Calculated properties

Gd4Si3S12 [R3c, No. 161]; r2SCAN; √⟨u_c²⟩ of Gd at 298 K 0.110 Å; rms displacement of Gd perpendicular to c at 298 K 0.115 Å; √⟨u_c²⟩ of Si at 298 K 0.089 Å; rms displacement of Si perpendicular to c at 298 K 0.090 Å; √⟨u_c²⟩ of S at 298 K 0.102 Å; rms displacement of S perpendicular to c at 298 K 0.108 Å
YSi3N5 [P212121, No. 19]; r2SCAN; N rms displacement from equilibrium along a, ⟨u_a²⟩^(1/2), at 298 K 0.072 Å; rms vibrational amplitude of N in the b direction at 298 K 0.073 Å; √⟨u_c²⟩ of N at 298 K 0.075 Å
ScFe6Ga6 [Immm, No. 71]; r2SCAN; Ga rms displacement from equilibrium along a, ⟨u_a²⟩^(1/2), at 298 K 0.083 Å; rms vibrational amplitude of Ga in the b direction at 298 K 0.078 Å; √⟨u_c²⟩ of Ga at 298 K 0.083 Å
NdPS [Pnma, No. 62]; r2SCAN; Nd rms displacement from equilibrium along a, ⟨u_a²⟩^(1/2), at 298 K 0.072 Å; rms vibrational amplitude of Nd in the b direction at 298 K 0.070 Å; √⟨u_c²⟩ of Nd at 298 K 0.083 Å; P rms displacement from equilibrium along a, ⟨u_a²⟩^(1/2), at 298 K 0.086 Å; rms vibrational amplitude of P in the b direction at 298 K 0.084 Å; √⟨u_c²⟩ of P at 298 K 0.085 Å
BaLaCuO2(BO3) [P4bm]; r2SCAN; √⟨u_c²⟩ of Ba at 298 K 0.090 Å; rms displacement of Ba perpendicular to c at 298 K 0.083 Å; √⟨u_c²⟩ of La at 298 K 0.071 Å; rms displacement of La perpendicular to c at 298 K 0.065 Å; √⟨u_c²⟩ of Cu at 298 K 0.085 Å; rms displacement of Cu perpendicular to c at 298 K 0.063 Å
norsethite BaMg(CO3)2 [R-3c, No. 167]; r2SCAN; √⟨u_c²⟩ of Ba at 298 K 0.118 Å; rms displacement of Ba perpendicular to c at 298 K 0.095 Å; √⟨u_c²⟩ of Mg at 298 K 0.103 Å; rms displacement of Mg perpendicular to c at 298 K 0.083 Å; √⟨u_c²⟩ of C at 298 K 0.102 Å; rms displacement of C perpendicular to c at 298 K 0.089 Å
Sr3ScCrO6 [R-3c]; r²SCAN+U; √⟨u_c²⟩ of Sr at 298 K 0.073 Å; rms displacement of Sr perpendicular to c at 298 K 0.071 Å; √⟨u_c²⟩ of Sc at 298 K 0.058 Å; rms displacement of Sc perpendicular to c at 298 K 0.064 Å; √⟨u_c²⟩ of Cr at 298 K 0.054 Å; rms displacement of Cr perpendicular to c at 298 K 0.059 Å
SrCaZnAsP [Cmc21]; r2SCAN; P rms displacement from equilibrium along a, ⟨u_a²⟩^(1/2), at 298 K 0.081 Å; rms vibrational amplitude of P in the b direction at 298 K 0.091 Å; √⟨u_c²⟩ of P at 298 K 0.085 Å
GeSi3O8 [P3221]; r2SCAN; √⟨u_c²⟩ of Ge at 298 K 0.071 Å; rms displacement of Ge perpendicular to c at 298 K 0.079 Å; √⟨u_c²⟩ of Si at 298 K 0.072 Å; rms displacement of Si perpendicular to c at 298 K 0.078 Å; √⟨u_c²⟩ of O at 298 K 0.101 Å; rms displacement of O perpendicular to c at 298 K 0.106 Å
monoclinic wolframite-type CuWO4; r2SCAN; Cu rms displacement from equilibrium along a, ⟨u_a²⟩^(1/2), at 298 K 0.077 Å; rms vibrational amplitude of Cu in the b direction at 298 K 0.066 Å; √⟨u_c²⟩ of Cu at 298 K 0.088 Å; W rms displacement from equilibrium along a, ⟨u_a²⟩^(1/2), at 298 K 0.067 Å; rms vibrational amplitude of W in the b direction at 298 K 0.057 Å; √⟨u_c²⟩ of W at 298 K 0.059 Å
Sr3P14 [P21/c, No. 14]; r2SCAN; Sr rms displacement from equilibrium along a, ⟨u_a²⟩^(1/2), at 298 K 0.150 Å; rms vibrational amplitude of Sr in the b direction at 298 K 0.140 Å; √⟨u_c²⟩ of Sr at 298 K 0.126 Å; P rms displacement from equilibrium along a, ⟨u_a²⟩^(1/2), at 298 K 0.123 Å; rms vibrational amplitude of P in the b direction at 298 K 0.123 Å; √⟨u_c²⟩ of P at 298 K 0.132 Å
CuAl2-type FeGe2; r2SCAN; √⟨u_c²⟩ of Fe at 298 K 0.064 Å; rms displacement of Fe perpendicular to c at 298 K 0.066 Å; √⟨u_c²⟩ of Ge at 298 K 0.089 Å; rms displacement of Ge perpendicular to c at 298 K 0.072 Å